formula & system & method & remark & result \\
\hline
HF2⁻ attack in water that opens the Si(OH)2O(SiH2O) ring (a cluster mimicking strained SiO2) at the Si–O bond of Si(OH)2-O & microsolvated by 3 extra waters, 1 mol/L etchant, associative route & ωB97M-V/SMD//B3LYP-D4 & this method missed its lab check & reactant-complex free energy at 25 °C, referenced to the free reactants 8.7 kJ mol⁻¹; G_rel of the Si–F bond-forming, H-transfer transition state TS1 (25 °C, zero at separated reactants) 18.9 kJ mol⁻¹; Gibbs free energy of the intermediate (adduct) relative to the separated reactants at 25 °C -34.3 kJ mol⁻¹; free energy of the second transition state (Si–O bond breaking and hydrogen transfer) with respect to the isolated reactants at 25 °C -33.1 kJ mol⁻¹; relative free energy of the product complex (PC) at 25 °C, with the sum of the isolated reactants set to zero -100.1 kJ mol⁻¹ \\
aqueous cleavage of the Ge-O bond of Ge(GeH3)3-OH (a cluster model of germanium) by F⁻ & microsolvated by 3 extra waters, 1 mol/L etchant, associative route & PBE0-D3(BJ)/SMD//B3LYP-D4 & this method missed its lab check & reactant-complex free energy at 25 °C, referenced to the free reactants 25.1 kJ mol⁻¹; Gibbs free energy of the intermediate (adduct) relative to the separated reactants at 25 °C 51.8 kJ mol⁻¹; free energy of the second transition state (Ge–O bond breaking and hydrogen transfer) with respect to the isolated reactants at 25 °C 75.8 kJ mol⁻¹; relative free energy of the product complex (PC) at 25 °C, with the sum of the isolated reactants set to zero 62.3 kJ mol⁻¹ \\
Si–F bond scission via acid hydrolysis with H3O⁺(aq) in the post-halogen-etch silicon model cluster Si(SiH3)3–F & 1 further explicit water, etchant at 1 mol/L, direct path with no adduct & DLPNO-CCSD(T)/CBS//B3LYP-D4 plus ωB97M-V/SMD solvation & this method missed its lab check; with so few waters the separated reactants lie too high, so the etchant seems too reactive & reactant-complex free energy at 25 °C, referenced to the free reactants 34.1 kJ mol⁻¹; relative free energy of the product complex (PC) at 25 °C, with the sum of the isolated reactants set to zero 79.3 kJ mol⁻¹ \\
the aqueous cleavage of the Si-O bond of Si(OH)3-OSi(OH)3 (a cluster model of SiO2) by OH⁻ & 6 further explicit waters, etchant at 1 mol/L, associative path & r²SCAN-D4/SMD//B3LYP-D4 & this method missed its lab check & reactant-complex free energy at 25 °C, referenced to the free reactants -44.7 kJ mol⁻¹; ΔG_TS1 relative to the sum of the isolated reactants (Si–O bond making, T = 25 °C) 18.4 kJ mol⁻¹; ΔG(INT1, adduct) at 25 °C relative to separated reactants 14.8 kJ mol⁻¹; ΔG(IM2) relative to isolated reactants (adduct, T = 25 °C) -9.1 kJ mol⁻¹; free energy at 25 °C of the third activated complex (cleavage of the Si-O bond) with the separated reactants taken as zero 7.0 kJ mol⁻¹; relative free energy of the product complex (PC) at 25 °C, with the sum of the isolated reactants set to zero -34.6 kJ mol⁻¹ \\